Calculations on TaPu6O12 in R-3 with r2SCAN (remark: the magnetic order is undecided) yield a largest atomic moment of 4.19 μB, a magnetisation of 1.21 T, a size of the spin polarisation at Fermi level of 100 % and a lead of parallel spins over the best other order of 9 meV per magnetic atom. Calculations on Ir8TiNi7La16O48 in P-1 with r2SCAN+U (remark: the magnetic order is undecided) yield a largest atomic moment of 1.68 μB, a magnetisation of 0.05 T, a size of the spin polarisation at Fermi level of 100 % and a lead of parallel spins over the best other order of -3 meV per magnetic atom. With r2SCAN, we obtain for Rh7Cr3 in C2/m a formation energy of -0.14 eV/atom. With r2SCAN, we obtain for Zn3Cu in P3m1 a density of 8.16 g/cm³, an energy above competing phases of 33 meV/atom, a cohesive energy of 2.13 eV/atom and a states at Fermi level of 0.23 per eV per atom. With a fit to the RPA's screening (on r2SCAN's bands), we obtain for GaAlN2 in Pna21 an inverse range of the screening of 1.40 Å⁻¹. Calculations on the (11-20) facet of BiCdAs in P3m1 with r2SCAN+rVV10 (remark: perhaps lowered by a distortion) yield a surface energy of 0.53 J/m2. Calculations on Ga4HgAs4S in Cm with HSE06 yield a calculated band gap of 1.19 eV. Calculations on the (10-13) surface of CaHf2N3 in P-3m1 with r2SCAN yield a surface energy of 1.59 J/m2. Calculations on the (100) facet of Al4Ag8Sr in I4/mmm with r2SCAN yield an adsorption energy of whole H2 in r2SCAN of -0.07 eV. With r2SCAN+rVV10, we obtain for the (510) surface of Co7Pt3 in C2/m a work function of 5.15 eV. Calculations on GaCdBO4 in Pnma with HSE06 yield a formation energy of -1.93 eV/atom. With r2SCAN, we obtain for SnCaSr in Pnma a density of 3.90 g/cm³, an energy above competing phases of -36 meV/atom and a cohesive energy of 3.18 eV/atom. With r2SCAN, we obtain for WGe2 in I4/mmm a volume of 15.1 Å³/atom. Calculations on In3Pt12Ti in Im-3m with r2SCAN yield a shear modulus of 77 GPa and a Young's modulus of 208 GPa. Calculations on an interstitial Mg atom in GaInAg2Te2Se2 in C2 with the study of a defect (r2SCAN+rVV10, against HSE06's band edges) yield a defect's formation energy in mid-gap, under the growth that favours it of 1.86 eV and an interstitial's formation energy in mid-gap, from its element of -0.50 eV. Calculations on zinc-blende BePo in F-43m with HSE06 yield a calculated least direct gap of 2.53 eV.